* monoclinic Br2 Cl2 I2 Rb2 Te1 (space group C2/m): rVV10 computed minimum direct band gap 2.225 eV
* monoclinic C3 In1 N6 Y1 (space group Cm): DFT (r2SCAN) computed minimum direct band gap 2.314 eV